Q: What does r²SCAN+rVV10 give for the etch step (*Si)2(*SiF)SiF + HF(g) → (*Si)(*SiF)SiF2 + *SiH (HF breaking the Si-Si back bond) on Si(100)-(2×1) slab fully F-capped at the dimers, one F per dimer atom (periodic surface cell, 1.18 nm² in area) (remark: this method missed its lab check on barriers)?
A: The activation barrier relative to the adsorbed state is 1.54 eV, the transition-state energy relative to the separated reactants is 1.12 eV and the Ea,rev is 1.94 eV.

Q: What does LAK on r²SCAN geometries give for an In atom (bonded to 5 O; 2.50 Å from the defect) (the higher in coupling of 2 such) at an O vacancy holding two H (charge +2; as one H on metal and a hydroxyl; the missing O was bonded to 2 In and 1 Zn; nearest metals In at 2.1 Å, Zn at 2.1 Å, In at 2.2 Å, Ga at 2.9 Å and Zn at 3.4 Å) in amorphous InGaZnO₄ quenched at 3 K/ps (remark: such values missed their lab check, which had only other elements; a learned potential made the glass)?
A: The C_Q (e²qQ/h) of ¹¹⁵In is 391 MHz.

Q: What does r²SCAN+rVV10 give for one W atom on free-standing monolayer 1H-MoS2 with two neighbouring empty S columns (where it lands, in a periodic sheet of 77 atoms)?
A: The HOMO energy relative to the vacuum level on the atom's side is -5.50 eV and the ε_LUMO relative to E_vac on the atom's side is -4.74 eV.

Task: estimate the scalar-relativistic CCSD(T) result for an isolated pair of neutral Te and Ba atoms (lowest electronic state found, classical scattering by the repulsive part of the potential, by centre-of-mass energy) (remark: not checked against measurements; less sure, as one determinant describes the pair poorly).
Answer: momentum transfer cross-section σmt at a collision energy of 1000 eV 2.19 Å² and momentum transfer cross-section σmt at a collision energy of 3000 eV 1.15 Å²

Q: What does HSE06-D3(BJ)//r²SCAN+rVV10 give for the reaction H* + H* → H2(g) (recombinative desorption) at the two atoms of one dimer (Si-H and Si-H) on otherwise clean Si(001)-2×1 in which one As atom sits in the nearest like top site that has no bond to the site (slab model with a 2.36 nm² lateral cell) (remark: r2SCAN+rVV10 missed its lab check on barriers)?
A: The ΔE‡ is 2.54 eV and the reverse barrier from the adsorbed products is 0.52 eV.

Task: estimate the r²SCAN result for an In atom (bonded to 5 O and 1 H; to 6 O without the defect; 2.15 Å from the defect) at interstitial H (charge -1; as H on metal; nearest metals In at 1.8 Å, In at 2.1 Å, In at 2.9 Å, In at 2.9 Å and In at 3.2 Å) in amorphous In-Ga-Zn-O (In:Ga:Zn = 10:1:1) (remark: not checked against measurements; a learned potential made the glass; usually not the lowest form at this charge; without the cell's charged background, about 0.2 eV higher per unit of positive charge; with the core hole its sign may differ).
Answer: initial-state In 1s binding energy relative to the average for indium in the defect-free film -0.14 eV and In 1s binding energy shift in the initial-state approximation, relative to the same atom without the defect -0.10 eV

Task: estimate the optB86b-vdW on r²SCAN geometries result for substitutional zinc on the aluminum site (Zn_Al) in titanium aluminum nitride (TiAlN₂) [I4₁/amd] (alloy with ordered site occupancies) (remark: not checked against measurements).
Answer: dissolution energy of Zn with elemental bulk Zn and Al as reference states 2.48 eV

Task: estimate the r²SCAN result for a Ga atom (bonded to 4 O; 2.85 Å from the defect) at interstitial H (charge -1; as a hydroxyl; nearest metals Ga at 2.4 Å, Ga at 2.5 Å, Zn at 2.5 Å, Ga at 2.7 Å and Ga at 2.9 Å) in amorphous Ga-Zn oxide (Ga:Zn = 1:1) (remark: such values missed their lab check; a learned potential made the glass; metals trap two of the electrons, and in HSE06 such forms are almost never as stable as charge +1; includes a lasting rearrangement of the glass).
Answer: C_Q (e²qQ/h) of ⁷¹Ga 15.7 MHz and EFG asymmetry parameter η 0.17

Task: estimate the HSE06 result for W on Se's site beside a vacancy of Se across the layer in free-standing monolayer 2H-WSe2.
Answer: lowest-energy charge state for a mid-gap Fermi level 0.00 e, maximum stable charge state 1 e and lowest stable charge state -1 e

Task: estimate the r²SCAN on r²SCAN+rVV10 geometries result for reacted XeF2 (split into Xe (with no bond to the surface) and 2 × F (on Ti)) on (111)-oriented TiN with O on every N site of the next growth layer and H attached to one of every three such O atoms (at a coverage of 1.08/nm²) (remark: an idealized termination; other products may be lower).
Answer: work function after adsorption 4.41 eV

Task: estimate the r²SCAN-D4/SMD//B3LYP-D4 result for the aqueous reaction CH3C(O)OOH + H8OSi4 (SMILES O[SiH]1[SiH2][SiH2][SiH2]1) → CH3COOH + H8O2Si4 (SMILES O[SiH]1O[SiH2][SiH2][SiH2]1) (pure water as a continuum only, non-dissociated solutes at 1 mol/L) (remark: checked against only a few measurements).
Answer: Gibbs free energy of reaction at 25 °C -531.1 kJ/mol

Task: estimate the r²SCAN result for C on Si's site next to interstitial H in 4H-SiC [P63mc] (in its lowest form at each charge) (remark: not checked against measurements).
Answer: relaxation volume ΔV_rel of the 0 charge state -2.7 Å3, strain derivative of the formation energy in charge state 0 under tensile biaxial strain in the (001) plane 1 meV/%, strain sensitivity of the defect formation energy under [100] uniaxial tensile stress, signed minimum over orientations (q = 0) -58 meV/% and dE_f/dε for uniaxial stress ∥ [100] (ε > 0 in tension, q = 0, max. over orientations) 116 meV/%